Calculated properties

| Formula | Case | Method | Remark | Result |
|---|---|---|---|---|
| intermediate in the gas-phase oxidative addition of H2 to RuH2(PF3)3 to give RuH4(PF3)3 | singlet, with both the old and the new bonds | ωB97X-D3(BJ) | - | d(H–H) of the breaking bond 0.86 angstrom; MBO of the breaking H–H bond 0.63; Ru–H bond length (shorter bond formed by the reaction) 1.76 angstrom; Mayer BO of the shorter Ru-H bond created by the reaction 0.35; bond distance d_Ru–H of the longer bond created by the reaction 1.77 angstrom; Mayer BO of the longer Ru-H bond created by the reaction 0.33 |
| the gas-phase abstraction NbH3Cp2 + H → NbH2Cp2 + H2 | - | ωB97X-D3(BJ) | - | length of the new H-H bond in the second product 0.76 angstrom; bond order (Mayer) of the H-H bond created in the second product 1.00 |
| transition state of the gas-phase protolysis SiH3N(CH3)2 + N2H4 → SiH2(N(CH3)2)(NHNH2) + H2 | singlet path | ωB97X-D3(BJ) | - | H–H distance of the bond being formed 1.12 angstrom; Mayer bond order of the forming H-H bond 0.43 |
| the reactant complex of the gas-phase protolysis SiH2Cl2 + HN(CH3)2 → SiHCl2N(CH3)2 + H2 | singlet | ωB97X-D3(BJ) | - | internuclear distance R(H–H) of the bond created by the reaction 2.65 angstrom; MBO(H–H) for the bond made in the reaction 0.00 |
| gas-phase transition state en route from MoO2F2 and H2 to the addition product MoH(O)(OH)F2 | singlet path | ωB97X-D3(BJ) | - | interatomic distance of the H–H bond undergoing cleavage 1.11 angstrom; Mayer bond order of the scissile H–H bond 0.32; length of the forming Mo–H bond 1.85 angstrom; Mayer bond order of the forming Mo-H bond 0.62; length of the forming H–O bond 1.21 angstrom; Mayer bond order of the forming H-O bond 0.42 |
| the transition state of the gas-phase reaction MoH2Cp2 + HOSiH2OSiH2OH → MoH(OSiH2OSiH2OH)Cp2 + H2 | singlet path; second reactant: a molecular model of a pair of neighbouring silanols; surface modeled: silica | ωB97X-D3(BJ) | - | H–H distance of the bond being formed 0.78 angstrom; Mayer bond order of the forming H-H bond 0.79 |
| gas-phase H2 oxidative addition to the (acac)Cu fragment giving (acac)CuH2 | acac: acetylacetonate | ωB97X-D3(BJ) | a species has a lower, rearranged form; a species is a high-lying triplet, not what would really form | H–H distance of the broken bond in the product 2.03 angstrom; Mayer index of the scissile H–H bond after cleavage, in the product 0.04; Cu-H distance (shorter new bond in the product) 1.59 Å; Cu-H Mayer bond order (shorter new bond in the product) 0.69; Cu-H distance (longer new bond in the product) 1.63 Å; Cu-H Mayer bond order (longer new bond in the product) 0.62 |
| gas-phase transition state leading from PtCl2(CO) and H2 to the oxidative-addition product PtH2Cl2(CO) | singlet path, step 2 of 2 | ωB97X-D3(BJ) | - | d(H–H) of the breaking bond 1.42 angstrom; MBO of the breaking H–H bond 0.17; Pt–H bond length (shorter bond formed by the reaction) 1.53 angstrom; Mayer BO of the shorter Pt-H bond created by the reaction 0.82; bond distance d_Pt–H of the longer bond created by the reaction 1.56 angstrom; Mayer BO of the longer Pt-H bond created by the reaction 0.74 |
| transition structure for gas-phase silyl-group transfer between AlH(CH3)2 and SiHCl3 to form Al(SiCl3)(CH3)2 and H2 | singlet path | ωB97X-D3(BJ) | - | H–H distance of the bond being formed 1.11 angstrom; Mayer bond order of the forming H-H bond 0.31 |
| gas-phase oxidative addition of H2 to Ru(CH2CHCHCH2)(CO)2 to form RuH2(CH2CHCHCH2)(CO)2 | - | ωB97X-D3(BJ) | a species has a lower, rearranged form | H–H distance of the broken bond in the product 2.11 angstrom; Mayer index of the scissile H–H bond after cleavage, in the product 0.00; Ru-H distance (shorter new bond in the product) 1.60 Å; Ru-H Mayer bond order (shorter new bond in the product) 0.83; Ru-H distance (longer new bond in the product) 1.63 Å; Ru-H Mayer bond order (longer new bond in the product) 0.80 |
| gas-phase oxidative addition Ir(C2H4)Cp + H2 → IrH2(C2H4)Cp | - | ωB97X-D3(BJ) | - | H–H distance of the broken bond in the product 1.84 angstrom; Mayer index of the scissile H–H bond after cleavage, in the product 0.05; Ir-H distance in the product (new bond) 1.57 angstrom; Mayer bond order (MBO) of the newly formed Ir–H bond in the product 0.87; charge on the iridium centre in the product by Hirshfeld partitioning 0.11 e |
| gas-phase protonolysis TS for SiH2Cl2 + HN(CH3)2 → SiHCl2N(CH3)2 + H2 | singlet path | ωB97X-D3(BJ) | - | H–H distance of the bond being formed 1.08 angstrom; Mayer bond order of the forming H-H bond 0.46 |